monoclinic CuAgAl2Br8 (C2, No. 5) | hybrid DFT (HSE06) | theoretical band gap 3.98 eV
trigonal ZrPbPtS6 (P3m1, No. 156) | r2SCAN+rVV10+SOC | heat of formation -0.82 eV atom⁻¹
tetragonal HfAu4Al3 (P4/mmm, No. 123) | DFT (r2SCAN) | atomic volume 16.9 Å3/atom
orthorhombic SrCaAu2Zn (Imm2, No. 44), +2% uniaxial strain along [001] | DFT (r2SCAN) (remark: without LO-TO splitting) | highest optical phonon frequency at Γ 159 cm⁻¹
tetragonal Ti5CuAl4 (P4/mmm, No. 123) | DFT-LDA (remark: doubtful: it includes the strain energy of another functional's geometry) | heat of formation -0.36 eV atom⁻¹
chalcopyrite CuGaSe2 (I-42d), -1.6% uniaxial strain along [100] | hybrid DFT (HSE06) (remark: without LO-TO splitting) | highest optical phonon frequency at Γ 250 cm⁻¹; vs experiment: unstrained CuGaSe2 (chalcopyrite, I-42d): highest zone-centre phonon = 273 cm⁻¹ (single crystal, E mode, Raman)
rhombohedral Au6TeSe6 (R-3m, No. 166) | WC | N(E) within ~0.4 eV of EF 0.445 states/eV per atom
monoclinic In2GeBr2I2 (C2/m, No. 12), on the lattice of In2SnBr2I2 | DFT (PBEsol) | mean NN distance 3.029 Å | ⟨d⟩ from the Ge site to its 6 NNs 2.915 Å
triclinic Hf2Zr4Ga3O3 (P1, No. 1) | HISS | theoretical band gap 0.00 eV
Au2NaAg5 (Cmmm) | DFT (r2SCAN) | isotropic aggregate VS 1.571 km s⁻¹ | Debye temperature from elastic constants 202.3 K
Ca4ZnCuO6 (C2/m) | DFT (PBEsol) | Debye temperature from elastic constants 542.1 K
Ag2LiInBr2Cl4 (P1) | DFT (PBEsol) (remark: doubtful) | direction-averaged hole mass mh (harmonic mean) 1.404 m₀